Relaxed structures from a DFT study of one Cs atom on free-standing monolayer 1H-WSe2 with two neighbouring Se vacancies in the upper face

They can include metastable forms and reference structures, such as a clean host or a free molecule. Learned potentials proposed many of the starting structures, and made any amorphous part.

A slab (CsSe52W27, net moment 1 μB), relaxed in r2SCAN+rVV10:
80
Lattice="14.8463 8.5715 0 -14.8463 8.5715 0 0 0 17" pbc="T T F"
Se -0.865 1.423 5.73
Se 0.833 15.649 5.709
Se -2.487 4.308 5.942
Se 2.494 12.81 5.946
Se -2.406 15.729 5.927
Se -5.766 4.281 6.021
Se 0.847 4.254 5.968
Se -10.709 7.14 5.954
Se 2.503 7.11 6.047
Se 9.118 7.134 6.05
Se -7.417 7.15 6.043
Se -4.124 7.157 6.041
Se -0.811 7.155 6.012
Se -12.391 9.961 5.954
Se -2.464 10.005 6.043
Se 0.845 9.977 6.024
Se 4.153 9.962 6.042
Se 7.45 9.972 6.044
Se 10.731 10.003 5.966
Se -0.788 12.834 5.966
Se 5.809 12.827 6.008
Se -4.089 12.864 6.047
Se 4.137 4.239 6.072
Se 5.803 7.108 6.08
Se -9.088 10.004 6.07
Se -5.77 10.011 6.077
Se -7.405 12.847 6.088
W -0.611 16.744 7.402
W 0.657 2.251 7.527
W -2.362 2.371 7.521
W -12.523 7.956 7.518
W 0.885 13.906 7.527
W -0.818 5.206 7.624
W 10.835 8.121 7.643
W 4.118 13.801 7.62
W -2.372 13.855 7.639
W -7.415 5.23 7.691
W -4.106 5.224 7.674
W 2.469 5.186 7.696
W 5.779 5.205 7.749
W -9.104 8.08 7.691
W -5.769 8.091 7.722
W -2.456 8.092 7.699
W 0.843 8.075 7.694
W 4.141 8.071 7.725
W 7.472 8.082 7.725
W -10.793 10.889 7.71
W -7.429 10.941 7.746
W 2.489 10.947 7.675
W 5.798 10.937 7.699
W -4.092 10.967 7.723
W -0.786 10.96 7.681
W 9.114 10.95 7.68
W -5.723 13.815 7.728
Se -2.143 15.87 9.213
Se 0.758 4.127 9.266
Se -2.409 4.203 9.281
Se -5.75 4.277 9.349
Se -10.869 7.122 9.269
Se -0.807 7.092 9.334
Se -12.664 9.784 9.253
Se 10.887 10.017 9.277
Se 2.445 12.938 9.277
Se 5.752 12.867 9.332
Se -0.702 12.965 9.278
Se 4.082 4.218 9.385
Se -7.45 7.13 9.365
Se -4.099 7.119 9.362
Se 2.47 7.097 9.369
Se 5.803 7.13 9.394
Se 9.195 7.173 9.356
Se -9.132 9.961 9.381
Se -5.751 10 9.392
Se -2.428 10.012 9.367
Se 0.849 9.999 9.351
Se 4.132 10.006 9.364
Se 7.473 10.002 9.367
Se -7.388 12.854 9.402
Se -4.013 12.912 9.355
Cs -0.849 1.484 11.291

A slab (CsSe52W27, net moment 1 μB), relaxed in r2SCAN+rVV10:
80
Lattice="14.8463 8.5715 0 -14.8463 8.5715 0 0 0 17" pbc="T T F"
Cs 1.056 0.611 5.245
Se -0.906 1.446 8.071
Se 0.797 15.639 8.072
Se 2.444 1.413 8.325
Se -2.518 4.317 8.29
Se 0.825 4.276 8.304
Se -10.733 7.151 8.304
Se 12.415 7.17 8.274
Se 10.704 10.021 8.315
Se -0.817 12.835 8.316
Se 2.478 12.808 8.29
Se -5.791 4.292 8.373
Se 4.12 4.254 8.424
Se 7.421 4.287 8.443
Se 2.48 7.122 8.397
Se 5.781 7.119 8.431
Se 9.093 7.146 8.4
Se -7.44 7.161 8.397
Se -4.149 7.169 8.392
Se -0.838 7.168 8.36
Se -9.104 10.015 8.424
Se -5.793 10.022 8.431
Se -2.491 10.014 8.394
Se 0.82 9.985 8.373
Se 4.132 9.968 8.392
Se 7.425 9.982 8.394
Se 5.787 12.837 8.359
Se -4.113 12.877 8.4
W 14.199 8.2 9.749
W 0.617 2.292 9.867
W -2.382 2.381 9.872
W -12.554 7.963 9.867
W 0.869 13.893 9.873
W -7.439 5.241 10.041
W -4.129 5.235 10.023
W -0.843 5.214 9.967
W 2.442 5.195 10.042
W -9.128 8.092 10.042
W -2.481 8.102 10.049
W 0.817 8.084 10.041
W 10.813 8.14 9.988
W 5.774 10.946 10.049
W -0.812 10.967 10.03
W 2.467 10.953 10.023
W 9.09 10.96 10.03
W 4.092 13.809 9.967
W -2.392 13.869 9.989
W 4.039 2.334 10.064
W 5.757 5.218 10.1
W 9.102 5.257 10.08
W -5.792 8.102 10.075
W 4.118 8.079 10.075
W 7.449 8.093 10.075
W -7.451 10.951 10.1
W -4.115 10.979 10.075
Se 2.13 1.232 11.588
Se 0.726 4.135 11.617
Se -2.428 4.202 11.629
Se -10.903 7.136 11.617
Se 12.685 7.326 11.553
Se 10.873 10.032 11.627
Se 2.424 12.943 11.63
Se -0.724 12.976 11.628
Se 4.055 4.231 11.736
Se -5.771 4.286 11.7
Se -7.475 7.14 11.717
Se -4.121 7.126 11.715
Se -0.832 7.095 11.681
Se 2.444 7.103 11.717
Se 5.781 7.141 11.746
Se 9.178 7.19 11.706
Se -9.157 9.971 11.736
Se -5.773 10.011 11.746
Se -2.451 10.021 11.719
Se 0.824 10.006 11.7
Se 4.109 10.014 11.715
Se 7.451 10.013 11.718
Se -4.033 12.928 11.706
Se 5.727 12.878 11.681
Se 7.436 4.295 11.755

A slab (CsSe52W27, net moment 1 μB), relaxed in r2SCAN+rVV10:
80
Lattice="14.8463 8.5715 0 -14.8463 8.5715 0 0 0 17" pbc="T T F"
Cs 13.828 7.985 5.242
Se -0.894 1.466 8.08
Se 0.814 15.653 8.078
Se 2.429 1.415 8.294
Se -2.521 4.322 8.295
Se 0.822 4.284 8.309
Se -10.735 7.159 8.308
Se 12.402 7.172 8.304
Se 10.699 10.026 8.319
Se -0.825 12.841 8.318
Se 2.473 12.816 8.294
Se -5.798 4.299 8.377
Se 4.11 4.257 8.423
Se 7.413 4.291 8.445
Se 2.473 7.129 8.398
Se 5.772 7.124 8.435
Se -7.446 7.166 8.399
Se -4.155 7.172 8.396
Se -0.843 7.17 8.364
Se 9.082 7.151 8.406
Se -9.114 10.02 8.423
Se -5.802 10.025 8.434
Se -2.499 10.017 8.397
Se 0.814 9.99 8.376
Se 4.124 9.976 8.396
Se 7.416 9.988 8.398
Se 5.779 12.845 8.364
Se -4.123 12.878 8.406
W 14.209 8.214 9.754
W 0.633 2.292 9.867
W -2.39 2.385 9.876
W -12.555 7.992 9.866
W 0.859 13.897 9.875
W -7.445 5.247 10.045
W -4.134 5.238 10.028
W -0.847 5.217 9.973
W 2.437 5.204 10.045
W -9.132 8.097 10.045
W 0.812 8.089 10.045
W 10.796 8.149 10
W -0.819 10.972 10.032
W 2.46 10.961 10.027
W 9.083 10.965 10.033
W 4.084 13.819 9.972
W -2.401 13.864 9.998
W 4.02 2.332 10.057
W 5.748 5.222 10.102
W 9.093 5.262 10.085
W -5.799 8.105 10.078
W -2.487 8.106 10.053
W 4.11 8.086 10.078
W 7.439 8.098 10.079
W -7.46 10.956 10.101
W -4.124 10.981 10.079
W 5.766 10.954 10.053
Se 2.128 1.24 11.598
Se 0.726 4.14 11.618
Se -2.432 4.206 11.634
Se -10.909 7.148 11.617
Se 12.68 7.332 11.554
Se 10.864 10.04 11.634
Se -0.73 12.977 11.633
Se 2.416 12.951 11.633
Se 4.047 4.231 11.734
Se -5.777 4.29 11.703
Se -7.481 7.145 11.722
Se -4.127 7.13 11.718
Se -0.837 7.1 11.685
Se 2.438 7.109 11.721
Se 5.771 7.146 11.749
Se 9.165 7.194 11.713
Se -9.169 9.978 11.734
Se -5.783 10.014 11.749
Se -2.458 10.025 11.721
Se 0.817 10.012 11.703
Se 4.101 10.021 11.718
Se 7.443 10.019 11.721
Se -4.043 12.928 11.713
Se 5.719 12.886 11.685
Se 7.426 4.299 11.758
